First-principles data

HISS run on Ga-on-Si substitutional defect near the amorphous SiO2/amorphous InGaZnO4 heterointerface, 5.7 Å deep in the a-SiO2 layer measured from interface 1, bonded to 4 O (remark: one site in one model; involves a charge at which the stack's own anions bond to each other; the same calculation in HSE06 missed its lab check) finished: effective electron correlation energy, U_eff, of the defect in charge state 0 = 0.59 eV
r2SCAN+rVV10//rev-vdW-DF2 run on reaction ZrBr4* + Al* → ZrBr3* + AlBr* on Al-terminated D023-ZrAl3(110) (remark: the same calculation in rev-vdW-DF2 missed its lab check; the saddle is only one stage's, and another may be higher; the barrier may be too low, as DFT didn't follow the whole path; DFT didn't follow the whole path) finished: activation barrier with respect to the separately adsorbed reactants = 1.03 eV
r2SCAN+rVV10 run on otherwise H-covered InN(000-1), reaction CH3* + H* → CH4(g) (recombinative desorption) at two neighbouring top atoms (N-CH3 and N-H), H on three top atoms in four, 1.30 nm² cell (remark: its electronic state is in doubt; the saddle covers only part of the step) finished: ΔZPE‡ = -0.30 eV
PBEsol on HSE06 geometries run on baddeleyite (ZrO2), N(O)-Ti(Zr), charge +2, spin 1/2, on the O site with 3 Zr at a mean 2.09 Å, about C1 symmetry, nucleus: Zr with 7 O at 2.02 to 2.29 Å, 3.07 Å from the atom with the most spin (remark: hardly checked against measurements for such a metal; the isotropic part is numerically unsure by about 3 MHz; the isotropic part lacks core polarization) finished: a_iso(⁹¹Zr) = -22.6 MHz
ωB97M-V/C-PCM//B3LYP-D4 run on Si nitride Si-N bond cleavage by H2F3⁻ (Si(NH2)F2-N(SiH3)2 cluster, aqueous phase), 3 additional explicit H₂O, etchant at 1 mol L⁻¹, associative reaction path (remark: this method missed its lab check; ωB97M-V's Si-N barriers are far below those from measured etch rates) finished: overall free-energy barrier ΔG‡ (25 °C, largest climb from the reactants or any earlier minimum) = 41.6 kJ mol⁻¹, decadic logarithm of the Eyring–Polanyi rate per bond in s⁻¹ at 25 °C with etchant at 1 mol dm⁻³ = 5.5
LC-ωPBE-D3(BJ)/SMD//B3LYP-D4 run on the aqueous cleavage of the P-O bond of PO(OH)2-OPO(OH)2 (a cluster model of phosphosilicate glass) by H3PO4, 3 further explicit waters, etchant at 1 mol/L, an alternative to the lowest path found, associative path (remark: this method missed its lab check) finished: overall free-energy barrier ΔG‡ (25 °C, largest climb from the reactants or any earlier minimum) = 110.2 kJ mol⁻¹
GGA-PBEsol run on amorphous SiO2 with 4.1 OH per nm², band of the antisymmetric C-H stretch of CH3 bonded to N (the lower in wavenumber of 2 such; 2 modes per cell) at the reacting site before the step O-H* + (O)2Hf(C5H5)(NMe2)* → (O)3Hf(C5H5)* + HNMe2 (earlier: HfCp(NMe2)3 binds at O-H and loses NMe2 as HNMe2, then the grafted group loses NMe2 as HNMe2 to another O-H), 1.5 nm² cell (remark: one small patch, and a learned potential made the glass) finished: mean length of the bonds involved in the stretch = 1.110 Å
HSE06 hybrid DFT run on oxygen interstitial close to the SiO2/Si3N4 interface, 1.5 Å into a-Si3N4 from interface 2, 3 Si neighbours at q = +2, 2 Si neighbours at q = -2, EF = E_VBM(a-Si3N4), vs. O2 molecules (remark: one site in one model; not checked against measurements) finished: formation energy (q = 0) = -0.11 eV
RPBE run on InP [F-43m], ordered alloy with Sn on 1 of 8 In sites, neutral In7SnP8 cell of symmetry F-43m, in shear on (111) along [11-2], other stresses relaxed finished: true stress in shear at 42% strain = 3.40 GPa, true stress in shear at 45.5% strain = 3.41 GPa, true stress in shear at 47.2% strain = 3.40 GPa, true stress in shear at 49% strain = 3.24 GPa
r2SCAN molecular dynamics run on monolayer of MoS2, then modified (added F: 1.4 per nm²), recoil ejection of F from the surface, kick along the outward normal to the F atom, which has 1 F-S bond to the surface and is outermost, 1.40 nm² cell at 0 K, one trajectory after a recoil of 2.715 eV finished: strongest attractive force pulling the fluorine atom back towards the surface = 1.77 eV/Å, upward displacement of the F atom at maximum force = 0.60 Å, polar emission angle as the F comes clear of the surface = 6 degrees, lateral translational energy of F upon detachment from the surface = 0.01 eV, kinetic energy Ek of the slab as the fluorine atom comes free of the surface = 0.32 eV, greatest atomic displacement in the substrate at the instant the recoiling F escapes = 0.60 Å
HSE06 on r2SCAN geometries run on low-density a-InGaZnO4 (ρ = 4.75 g/cm³), In atom (neighbours O at 2.09, 2.11, 2.14, 2.14 and 2.29 Å; nearest metal Ga at 3.08 Å; 3.05 Å from the defect) at an O vacancy with two H 3.0 Å away (charge +1; as H2; the missing O was bonded to 1 Ga and 2 Zn; the metals nearest to the vacant site are Ga at 1.8 Å, Zn at 2.6 Å, Zn at 2.8 Å, In at 3.1 Å and Ga at 3.7 Å) (remark: a learned potential made the glass; the structure isn't a minimum in HSE06; this form is never the stable one in HSE06) finished: atomic s spin population ρs in the PAW sphere = -0.001 electrons, on-site p spin magnetisation within the PAW radius = -0.001 electrons, atomic d spin population ρd within the PAW radius = 0.001 electrons
r2SCAN meta-GGA run on amorphous In-Ga-Zn-O (In:Ga:Zn = 1:3:6), O atom (bonded to 1 Ga and 3 Zn; 3.86 Å from the defect) at interstitial H (charge -1; as H on metal; nearest metals Zn at 1.6 Å, Zn at 1.8 Å, Ga at 2.5 Å, Zn at 3.1 Å and Zn at 3.3 Å) (remark: not checked against measurements; a learned potential made the glass; usually not the lowest form at this charge; without the cell's charged background, about 0.2 eV higher per unit of positive charge; with the core hole its sign may differ) finished: initial-state ΔBE(O 1s) vs. the O mean in the defect-free film = 0.05 eV, ΔEB(O 1s, initial state) with respect to the same site in the defect-free cell = 0.02 eV
optB88-vdW//rev-vdW-DF2 run on the reaction CH2C(CH)CH2* → CH2CCH* + CH2* on Al-terminated Ni2Al3(10-11) (remark: the same calculation in rev-vdW-DF2 missed its lab check) finished: activation barrier relative to the adsorbed reactant = 1.65 eV
HISS run on rutile (TiO2), Ga(Ti), overall spin moment 1 μB when the defect charge is 0, 0 μB when it is -1 (remark: depends on the cell's size; from an extrapolated curve; such barriers missed their lab check, and real ones can be far lower) finished: Marcus barrier for electron capture in charge state 0 = 0.48 eV
r2SCAN molecular dynamics run on (110) face of tungsten, initially clean, with 14.2 O per nm² added, one impact of a neutral 15 eV Ar atom, incident along the surface normal, path 1.43 Å from O at 1.2 Å above the top and 1.75 Å from O at 1.2 Å above the top, substrate at 0 K, depths relative to the highest host atom, positive downward (remark: one trajectory, not a mean) finished: total kinetic energy of the slab atoms after 1.3 fs = 0.00 eV, total kinetic energy of the slab atoms after 8.9 fs = 0.00 eV, total kinetic energy of the slab atoms after 16.6 fs = 0.03 eV, total kinetic energy of the slab atoms after 26.2 fs = 0.99 eV, total kinetic energy of the slab atoms after 43.8 fs = 3.13 eV, total kinetic energy of the slab atoms after 45.7 fs = 3.62 eV
r2SCAN+rVV10 run on tetragonal (P42/nmc) ZrO2 with Ca on 3.12% of the cation sites and W on 3.12% of the cation sites, stress-free, one quasi-random Zr30CaWO64 cell (remark: not checked against measurements) finished: mean optical dielectric constant = 5.08
r2SCAN meta-GGA run on O interstitial near the Al2SiO5/GaN(0001) interface, 0.0 Å into the amorphous Al2SiO5 from interface 2, the N face, (000-1), of GaN against Al2SiO5, bonded to 1 Al + 3 Ga at charge +2, bonded to 1 Ga + 2 Si at charge -2 (remark: one site in one model; its depth differs with its charge; the same calculation in HSE06 missed its lab check) finished: effective electron correlation energy, U_eff, of the defect in charge state 0 = 2.44 eV
PBEsol ΔSCF on r2SCAN geometries run on AlN, Y(Al)-Vac(Al), charge -3, atom: N with 3 Al at 1.77 to 2.13 Å and 1 Y at 2.08 Å, 2.1 Å from the defect (remark: such values missed their lab check) finished: N 1s XPS chemical shift relative to the defect-free host = -2.84 eV
RPBE on r2SCAN geometries run on MoC [P-6m2], Ag on Mo's site, rich limits set by the pure elements or spontaneous vacancies, ignoring other compounds (remark: not checked against measurements) finished: defect formation energy of dissolved Ag, Mo-rich chemical potentials, bulk Ag reference = 5.07 eV, defect formation energy of dissolved Ag, C-rich chemical potentials, bulk Ag reference = 4.70 eV
LAK run on Hf in place of Mo in the Mo(110)/Al2O3 (amorphous)/Mo(110) heterostructure with a surplus of 6.2 O per nm², in the interfacial atomic layer of the electrode at interface 1, 6 Mo and 3 O nearest neighbours, areal density 8.9×10¹³ cm⁻² (remark: one site in one model; only its sign was checked against measurements) finished: ΔΦB,n (> 0 when the effective work function increases) = -0.03 eV
HSE06-D3(BJ)//r2SCAN+rVV10 run on hydroxylated monoclinic HfO2(001), with 7.6 bridging OH per nm², reaction O-H* + O-Zr(NMe2)3* → (O)2Zr(NMe2)2* + HNMe2 (later ligand exchange; following O-H* + Zr(NMe2)4 → O-Zr(NMe2)3* + HNMe2; the grafted Zr is bonded to two O and one OH of the surface), 1.06 nm² cell finished: vacuum-referenced LUMO level of the slab after the step and desorption of any gaseous product = -1.19 eV
PBEsol on HSE06 geometries run on HfO2 on InGaZnO4 (both amorphous), interstitial O (charge -2; 1.1 Å into the amorphous InGaZnO4 from the interface; nearest its centre are O at 0.0 Å, Zn at 2.0 Å and Hf at 2.1 Å) in a stack (remark: atoms' shifts narrowly missed their lab check; one small model of the interface; includes a wider rearrangement of the stack; atoms move off their sites) finished: change in O 1s binding energy on introducing the defect (initial-state model, single atom, higher in value of 2 kinds of site 2.9 Å from the defect centre) = -0.37 eV, defect-induced initial-state O 1s core-level shift for one atom 3.0 Å from the defect center = -0.58 eV, defect-induced initial-state O 1s core-level shift for one atom 3.1 Å from the defect center = -0.22 eV, defect-induced initial-state In 3d core-level shift for one atom 3.2 Å from the defect center = -0.91 eV, defect-induced initial-state Ga 2p core-level shift for one atom 3.3 Å from the defect center = -0.04 eV, initial-state O 1s BE shift due to the defect for the atom with the lower of 2 distinct values 3.3 Å from its center = -0.42 eV
r2SCAN+rVV10 run on ferroelectric orthorhombic (Pca2_1) Hf0.5Zr0.5O2(111) sandwiched between short-circuited Ir(111) electrodes, 6 cation planes thick, ordered alloy, fcc Ir strained to fit the film, abrupt single-domain model, polarization counted from cubic fluorite, with 1/2 F added for each outermost cation at its top interface, polarized toward the top interface, at the interface that the polarization points toward (remark: not checked against measurements; the film reconstructed here) finished: number of contacts per unit area between film Zr and electrode Ir atoms = 15.5 per nm², closest Zr(film)···Ir(electrode) contact = 2.93 Å, mean interfacial bond length between film Zr and electrode Ir = 3.44 Å, number of contacts per unit area between film Hf and electrode Ir atoms = 11.0 per nm², closest Hf(film)···Ir(electrode) contact = 3.15 Å, mean interfacial bond length between film Hf and electrode Ir = 3.45 Å
r2SCAN meta-GGA run on GaN, B(Ga)-Li(i), charge +1, Cs symmetry, local vibrational mode: the 5th highest of 9, in a phonon gap (remark: its lab check passed, but had no case like this) finished: harmonic isotope shift for ⁷Li → ⁶Li substitution at the defect Li site = 12.2 1/cm, harmonic vibrational frequency shift on substituting ¹⁰B for the defect's ¹¹B = 0.4 1/cm